Simulation summary

When a freestanding sheet of HfSSe (P3m1) (2-layer stack) is calculated with hybrid DFT (HSE06), the calculated E_gap is 1.33 eV.
We ran DFT (r2SCAN) on CuAu-ordered AlGaN₂ and found that its Debye temperature derived from elastic moduli is 745.5 K.
We ran vdW-DF-cx on the (100) NbWSi₄ surface (Cmmm) (6.9-Å-thick slab) and found that its electronic DOS in a window of about ±0.2 eV centered on the Fermi energy is 0.808 states/eV per atom.
We ran DFT (r2SCAN) on F at the N position (F_{N}) (site 1 of 2) in Hf₃CN₂ (C2/c) (1-in-12 replacement) and found that its a is 5.619 Å, its unit-cell parameter b is 9.705 Å, its unit-cell edge length c is 5.618 Å, its average distance from the dopant site to its 6 nearest neighbors is 2.458 Å and its relative variation of the volume per atom is 1.001 %.
When the (010) FeNiB₂ surface (Pmn2₁) (10.1-Å-thick slab) is calculated with DFT-PBE (remark: doubtful), the electronic DOS in a window of about ±0.2 eV centered on the Fermi energy is 0.643 states/eV per atom.
When the (110) chalcopyrite lithium indium telluride surface (11.5-Å-thick slab) is calculated with DFT-PBE, the electron affinity (EA) is 3.96 eV.
When a freestanding sheet of NbWSn₂S₈ (Cm) (2-layer stack) is calculated with PBE+D3(BJ), the electronic DOS in a window of about ±0.2 eV centered on the Fermi energy is 0.379 states/eV per atom.
We ran PW91 on GeSi₂N₄ (P2₁/m) (remark: doubtful: it includes the strain energy of another functional's geometry) and found that its formation energy per atom is -0.69 eV atom⁻¹.